compound; space group; system; functional; remark; result
decomposition of surface-bound Ru(OH) to Ru* and OH* on Al-terminated RuAl (100); -; -; harmonic transition-state theory on RPBE//rev-vdW-DF2; -; "log10 k_fwd (s⁻¹) at 200 °C 8.1; log10 k_fwd (s⁻¹) at 300 °C 8.7; log10 k_fwd (s⁻¹) at 400 °C 9.2; log10 of the reverse rate constant in s⁻¹ at 300 °C, per site at unit coverages 7.1"
clean Si(100)-p(2×2) with buckled dimers; -; "C atom (in C4H13N2Si; bonded to 3 H and N; C-N 1.45 Å) of reacted SiH(NMe2)3 (split into C4H13N2Si (on Si) and C2H6N (on Si)), coverage 0.85 per nm²"; r²SCAN on r²SCAN+rVV10 geometries; other products may be lower; "initial-state Bader charge of C (no core hole) 0.34 e; Bader charge on C in the core-hole state, including the charge of the hole -0.76 e; Bader electron gain ΔN of the adsorbate in response to core ionization (overestimates the transferred charge) 0.25"
amorphous In-Ga oxide (In:Ga = 2:1); -; "O atom (neighbours In at 2.08 Å (which has 5 O), In at 2.16 Å (5 O), In at 2.17 Å (7 O), In at 2.38 Å (7 O); 2.75 Å from the defect) at an O vacancy (charge +1; the missing O was bonded to 4 In; nearest metals In at 1.9 Å, In at 2.1 Å, In at 2.3 Å, In at 2.5 Å and Ga at 3.4 Å)"; LAK on r²SCAN geometries; "a learned potential made the glass; it may ionize in a larger cell; this form is never the stable one in HSE06"; "s-orbital spin population in the atom's PAW sphere 0.004 electrons; np↑ − np↓ within the atomic PAW sphere 0.036 electrons"
Zn-Hf codoped zincblende AlN with 4.17% and 4.17% of the cations replaced, respectively; -; stress-free, one quasi-random Al44Zn2Hf2N48 cell; r²SCAN; the same calculation in HSE06 missed its lab check; calculated bandgap (counting any defect levels) 2.52 eV
near-surface N out-diffusion in Ir(111); -; the most weakly bound atom of an adsorbed layer of 10.3 N atoms/nm² (6 per cell), with the others left on the surface, from its most stable site up to 2.15 Å deep to that on the surface; rev-vdW-DF2; not checked against measurements; "ZPE-uncorrected overall barrier 1.88 eV; ZPE(TS) − ZPE(IS) -0.03 eV; frequency prefactor evaluated at 300 °C 8.7e+12 s⁻¹"
amorphous InGaZnO4; -; O atom (neighbours Ga at 1.83 Å (which has 5 O), In at 2.08 Å (6 O), In at 2.25 Å (6 O)), defect-free, quenched sample 3, 1 eV broadening, energy scale calibrated to ZnO's measured peak; LAK with a full core hole on r²SCAN geometries; "such values missed their lab check; a learned potential made the glass"; "O K-edge onset energy (σ = 0.25 Mb) 531.20 eV; spectral centroid Ec of the oxygen K-edge absorption in the range 528 to 548 eV 538.61 eV; O K-edge XANES peak energy (peak 1 of 3) 533.8 eV; energy of the 2nd of 3 maxima in the oxygen K-edge X-ray absorption spectrum 540.2 eV; photon energy at the 3rd of 3 O K-edge absorption maxima 542.6 eV"
graphite(0001); -; one impact of a neutral 14 eV Ar atom, incident at 45° from the normal, on a line that passes 1.42 Å from C at the top and 0.43 Å from C at the top, slab at 0 K, depths below the host's highest atom, negative above it; r²SCAN molecular dynamics; one trajectory, not a mean; "ΔE_pot at 1.3 fs -0.03 eV; ΔE_pot at 9.2 fs 0.13 eV; ΔE_pot at 17.2 fs 0.98 eV; ΔE_pot at 25.7 fs 3.13 eV; ΔE_pot at 31.5 fs 4.31 eV; ΔE_pot at 35.7 fs 4.70 eV"
pseudomorphic Ni/fcc-Co(110); -; 2 monolayers; r²SCAN+rVV10; -; "work function 4.43 eV; shortest bond from the contact layer to a substrate Co atom 2.50 Å; first-layer Bader charge per atom -0.12 e; abs(ms) per atom in the topmost layer, Hirshfeld partitioning 0.99 μB; d-band center (εd) of the topmost layer relative to EF -2.02 eV"
a-InGaZnO (In:Ga:Zn = 1:4:1); -; "Ga atom (neighbours O at 1.87, 1.94, 1.94, 1.97, 2.14 and 2.32 Å; nearest metal Ga at 2.90 Å; 4.03 Å from the defect) at interstitial H (charge 0; as a hydroxyl; nearest metals Ga at 2.1 Å, Ga at 2.4 Å, Zn at 2.4 Å, Ga at 2.6 Å and Ga at 3.3 Å)"; HSE06 on r²SCAN geometries; "not checked against measurements; a learned potential made the glass; it may ionize in a larger cell; this method's Ga and In couplings were 30 to 70% too small in two measured radicals; the isotropic part lacks core polarization; this form is never the stable one in HSE06"; "⁶⁹Ga isotropic hyperfine coupling constant 64.6 MHz; smallest-magnitude principal value of the ⁶⁹Ga hyperfine tensor 62.9 MHz; ⁶⁹Ga hyperfine tensor eigenvalue of second-largest magnitude 63.2 MHz; ⁶⁹Ga hyperfine principal value (largest in magnitude) 67.8 MHz"
gaseous Ir(SiH3)(CO)2; -; name: dicarbonyl(silyl)iridium; r²SCAN-D4//ωB97X-D3(BJ); not checked against measurements; "ionization energy without geometry relaxation 8.59 eV; adiabatic ionization potential 8.18 eV; VEA 1.71 eV; adiabatic electron affinity 2.04 eV; vertical detachment energy of the anion 2.18 eV"
amorphous In-Ga-Zn oxide (In:Ga:Zn = 4:1:1); -; "In atom (bonded to 5 O; 3.87 Å from the defect) at an O vacancy holding one H (charge -1; as H on metal; the missing O was bonded to 2 In and 2 Ga; nearest metals Ga at 1.8 Å, Ga at 2.2 Å, In at 2.3 Å, In at 2.3 Å and Ga at 3.4 Å)"; HSE06 on r²SCAN geometries; "such values missed their lab check, which had only other elements; a learned potential made the glass; the structure isn't a minimum in HSE06; it may ionize in a larger cell; metals trap two of the electrons, and in HSE06 such forms are almost never as stable as charge +1"; C_Q (e²qQ/h) of ¹¹⁵In -227 MHz
zinc-blende InP; F-43m; Cl on P's site, charge +2, no free-carrier scattering, 1e20 defects/cm³; PBEsol (partly with r²SCAN force constants) + T-matrix and Boltzmann transport; "the same calculation in r2SCAN missed its lab check on dopants that give free carriers; the defect's scattering is probably a little low"; "mean phonon-defect scattering rate τ⁻¹ at a frequency of 0.5 THz 0.11 ns⁻¹; mean phonon-defect scattering rate τ⁻¹ at a frequency of 1 THz 3.6 ns⁻¹; mean phonon-defect scattering rate τ⁻¹ at a frequency of 1.5 THz 47 ns⁻¹; mean phonon-defect scattering rate τ⁻¹ at a frequency of 2 THz 49 ns⁻¹; mean phonon-defect scattering rate τ⁻¹ at a frequency of 3 THz 150 ns⁻¹"
one iron atom on a suspended hexagonal BN single layer with one nitrogen monovacancy; -; -; HSE06+rVV10 on r²SCAN+rVV10 geometries; "not checked against measurements; leaving the opening costs more"; "top-to-bottom penetration barrier (Eb) from the as-landed adsorbed state 3.35 eV; crossing barrier from the lower face to the upper face, with the landed adatom as initial state 3.35 eV"
dissociation of adsorbed cyclo[CH(CH2CH3)CH2CH2CH2CH2CH2] into cyclo[C(CH2CH3)CH2CH2CH2CH2CH2]* and H* on Mo(111); -; -; rev-vdW-DF2; this method missed its lab check; "activation energy (Ea) relative to the adsorbed reactant state 0.55 eV; apparent activation energy relative to the gas-phase reactant -0.20 eV"
amorphous Ga2O3; -; O atom (bonded to 3 Ga at 1.84 to 1.89 Å), defect-free, quenched sample 1; r²SCAN with semicore states; "such values missed their lab check; a learned potential made the glass"; oxygen-17 quadrupolar coupling C_Q 5.75 MHz
gas-phase reaction HfI4 + Si(OH)(OSiH3)3 → Hf(OH)I3 + SiI(OSiH3)3; -; "second reactant: a molecular model of a lone silanol; surface modeled: silica"; PW6B95-D3(BJ)//ωB97X-D3(BJ); not checked against measurements; ΔHr(T = 298 K) 31.9 kJ/mol
freestanding HfO2 membrane with (110) faces and 7 cation layers, derived from the polar oIII polymorph (Pca2_1); -; polar axis c, bare; r²SCAN+rVV10; not checked against measurements; average cation Bader charge in cation layer 7 (counted from the surface with the higher vacuum level) 2.58 e
a shorted capacitor of polar (Pca21) Hf0.5Zr0.5O2 (001) between CoSi2(110) electrodes; -; 8 cation planes thick, ordered alloy, fluorite-type CoSi2 strained to fit the film, abrupt single-domain model, polarization counted from cubic fluorite, at the interface that the polarization points toward; r²SCAN+rVV10; "not checked against measurements; the film reconstructed here"; "N_contacts/A for O(film)–Si(electrode) 5.0 per nm²; minimum distance between O in the film and Si in the electrode 1.74 Å; average O(film)–Si(electrode) contact distance 1.77 Å; N_contacts/A for O(film)–Co(electrode) 2.5 per nm²; minimum distance between O in the film and Co in the electrode 2.09 Å; average O(film)–Co(electrode) contact distance 2.09 Å"
reaction CH2C(C)NCHC* + O* → CHC(C)NCHC* + OH* on the Ni(111) surface; -; -; harmonic transition-state theory on RPBE//rev-vdW-DF2; -; "log10 of the forward rate coefficient in s⁻¹ per surface site at 200 °C, for unit coverages of the reactants 0.1; log10 of the forward rate coefficient in s⁻¹ per surface site at 300 °C, for unit coverages of the reactants 2.4; log10 of the forward rate coefficient in s⁻¹ per surface site at 400 °C, for unit coverages of the reactants 4.0; log10 of the reverse rate constant in s⁻¹ at 300 °C, per site at unit coverages 5.0"
Si in place of Hf at the 180° domain wall on (010) in polar orthorhombic (Pca21) Hf0.5Zr0.5O2; -; with the tetragonal pattern kept and the polar layers in register, cations ordered in planes that alternate along c, charge 0, defect at (0, 0, 0) of the non-polar parent's cell, one defect per 53 Å² of wall, wall moving with oxygen staying in its cation tetrahedron; r²SCAN on r²SCAN+rVV10 geometries; not checked against measurements; clean-wall barrier for an equal wall area 0.158 eV
the gas-phase dissociative electron attachment e⁻ + HfCl4(NMe3) → HfCl3(NMe3) + Cl⁻; -; -; PBE0-D3(BJ)//ωB97X-D3(BJ); not checked against measurements; reaction threshold energy from thermochemistry at 0 K 1.53 eV
rhombohedral-stacked MoS2 bilayer in the AbA BcB configuration; -; sites lettered from the bottom, anions in capitals, in an applied vertical field D/ε0, positive upward, atoms held fixed, steps are vacuum above minus below, without the applied field's own drop; r²SCAN+rVV10; not checked against measurements; "dipole potential step at E_ext = -2 V/nm -2100.1 mV; dipole potential step at E_ext = -1 V/nm -1077.2 mV; dipole potential step at E_ext = -0.4 V/nm -463.5 mV; dipole potential step at E_ext = 0 V/nm -54.3 mV; dipole potential step at E_ext = 0.4 V/nm 354.9 mV; dipole potential step at E_ext = 1 V/nm 968.4 mV"
monolayer WSe2 with an adsorbed Ta_5 cluster; -; lowest form found, unreacted with the surface; GGA-PBEsol; "the same calculation in r2SCAN+rVV10 missed its lab check; rests on an intact structure that is metastable against reacting with the surface"; "island binding energy per atom with respect to well-separated adatoms (> 0 if bound) 3.47 eV; energy required to detach a single atom from the cluster onto the bare surface as an isolated adatom 4.67 eV; excess energy per atom relative to the bulk metal 3.10 eV; average binding energy per atom of the supported cluster, free-atom reference (positive = bound) 5.83 eV; E_frag (3 + 2 atoms, fragments adsorbed) 6.19 eV"
dissociative ionization of gaseous AgCl(N2) by electron impact to give AgCl + N2⁺ + 2 e⁻; -; -; r²SCAN-D4//ωB97X-D3(BJ); not checked against measurements; reaction threshold energy from thermochemistry at 0 K 16.25 eV